DFT results

We ran r2SCAN+D3(BJ) on rhombohedral ordered Zr$_{0.25}$Ti$_{0.75}$S$_{2}$ [R-3m] and found that its mean electron effective mass is 0.53 electron masses.
When PbH3Cl [Cmc21] is calculated with LDA (VWN), the mean electron effective mass is 0.40 electron masses.
We ran PBEsol+D3(BJ) on C10H12N2 [P21/c] (at 0.5 GPa) and found that its mean electron effective mass is 1.43 electron masses.
When hexagonal BiCl$_{5}$ [P6$_{3}$/mmc] is calculated with MS0, the mean electron effective mass is 0.43 electron masses.
We ran rVV10 on monoclinic MgMoO$_{4}$ [C2/c] and found that its mean electron effective mass is 2.46 electron masses.
We ran HSE on trigonal ordered In$_{0.5}$Ga$_{0.5}$N [P-3m1] (lattice fixed to that of InAlN$_{2}$) and found that its mean electron effective mass is 0.15 electron masses.
We ran r²SCAN on Be2ZnSSe2 [Cmc21] and found that its mean electron effective mass is 0.44 electron masses.
We ran r2SCAN+rVV10 on trigonal TiZr$_{2}$SSe$_{5}$ [P3m1] (remark: doubtful: the gap is so narrow that the bands may be inverted) and found that its mean electron effective mass is 0.70 electron masses.
When cubic SnS$_{2}$ [Fd-3m] (+3.6% [001]/[110] shear strain) is calculated with r²SCAN, the mean electron effective mass is 0.40 electron masses.
When BaB2O3F2 [P31m] (on the lattice of PbB2O3F2) is calculated with rev-vdW-DF2, the mean electron effective mass is 1.59 electron masses.
When AlHfTaO6 [P42nm, #102] (at the lattice parameters of AlGeTaO6) is calculated with mBJ, the mean electron effective mass is 1.42 electron masses.
We ran r2SCAN+rVV10 on monoclinic ordered Al$_{0.5}$In$_{0.5}$P$_{0.5}$Sb$_{0.5}$ [Pm] and found that its mean electron effective mass is 0.15 electron masses.
We ran vdW-DF3-opt1 on monoclinic Mg$_{3}$Ga$_{2}$P$_{4}$ [C2/c] (P = 6 GPa) and found that its mean electron effective mass is 0.32 electron masses.
We ran MS0 on Li2RaPbSe4 [I-42m] and found that its mean electron effective mass is 0.45 electron masses.
When rhombohedral Mg$_{2}$HfGeO$_{6}$ [R3] (ε_[0001] = +1.2%, uniaxial) is calculated with WC, the mean electron effective mass is 0.44 electron masses.
We ran r2SCAN+D3(BJ) on δ-GaSe [P63mc] (+2.4% shear strain between [11-20] and [0001]) and found that its mean electron effective mass is 0.14 electron masses. Experiment gives unstrained GaSe (phase not stated) an electron mass of 0.5 m_e (in the basal plane, indirect-gap conduction band minimum).